First-principles data

Task: estimate the PBEsol result for IrSb$_{3}$ (space group Im-3) (-0.8% biaxial strain parallel to (111)).
Answer: energy relative to the unstrained cell 2.023 meV/atom and mean in-plane stress, positive in tension -1.640 GPa

Q: What does r2SCAN+D3(BJ) give for Ta$_{2}$NbVS$_{8}$ (space group Pmm2)?
A: The lowest optical phonon at the zone centre (negative if imaginary) is 24.31 cm⁻¹.

Task: estimate the LDA result for Zn$_{5}$InGe (space group P4/mmm) (remark: doubtful: it includes the strain energy of another functional's geometry).
Answer: energy of formation 0.16 eV per atom

Task: estimate the MACE-MPA-0 (machine-learned potential) result for InAl$_{2}$CNO (space group R-3m).
Answer: elastic constant C44 65.00 GPa, Poisson's ratio (Hill average) 0.302, longitudinal speed of sound in a polycrystal 7.596 km/s, transverse speed of sound in a polycrystal 4.046 km/s and elastic Debye temperature 587.3 K

Q: What does PBEsol give for ordered Na$_{0.5}$Li$_{0.5}$BeP (space group P-3m1)?
A: The elastic constant C13 is 15.83 GPa, the elastic constant C33 is 53.68 GPa, the elastic constant C44 is 24.71 GPa, the Poisson's ratio (Hill average) is 0.193, the longitudinal speed of sound in a polycrystal is 7.506 km/s and the transverse speed of sound in a polycrystal is 4.628 km/s.

Experimentally, ZnTe (F-43m) has a formation enthalpy of -119.3 kJ/mol (298 K).
Task: estimate the SevenNet-l3i5 (machine-learned potential) result for ZnTe (space group I4/m).
Answer: energy of formation -0.36 eV per atom

Q: What does HSE12 give for ordered Sn$_{0.75}$Ge$_{0.25}$S$_{0.5}$Se$_{1.5}$ (space group P3m1) (under uniaxial strain of -1.2% in the [1-100] direction)?
A: The computed band gap is 0.72 eV.

Q: What does PBEsol give for Ba$_{2}$ZnNAs (space group P2$_{1}$/m)?
A: The bulk modulus is 47 GPa.

Task: estimate the PET-OMat-S (machine-learned potential) result for CsRbK$_{2}$ZnSb$_{2}$ (space group R3m) (lattice fixed to that of CsRbK$_{2}$ZnAs$_{2}$) (remark: without LO-TO splitting).
Answer: top optical phonon 308 cm⁻¹

Task: estimate the PET-OMAD-S (machine-learned potential) result for GaAl$_{2}$N$_{3}$ (space group P4/nmm) (under an applied pressure of 20 GPa).
Answer: mean lattice thermal conductivity at 300 K 40.63 W/(m K), lattice thermal conductivity across the c axis at 300 K 44.52 W/(m K), lattice thermal conductivity along the c axis at 300 K 32.84 W/(m K) and mean lattice thermal conductivity at 300 K with a single isotope of each element 41.01 W/(m K)

Q: What does r2SCAN give for GaBiS$_{3}$ (space group P2$_{1}$/m)?
A: The mean electron mass is 0.83 electron masses.

Task: estimate the r2SCAN+SOC result for Ru$_{2}$Cu (space group I4/mmm).
Answer: computed band gap 0.00 eV